Computed values

Q: What does PBEsol give for a neutral C interstitial in PdNiP (P31m) (27-atom cell, from the pure elements)?
A: The formation energy E$_{f}$ is 4.16 eV.

Q: What does PET-MAD-S 1.6 (machine-learned potential) give for a Va$_{Se}^{×}$ center (site 6 of 7) in ordered WS$_{0.25}$Se$_{1.75}$ (No. 156) (36-atom cell, from the pure elements) (remark: doubtful: it includes the strain energy of another functional's geometry)?
A: The formation energy E$_{f}$ is 3.03 eV.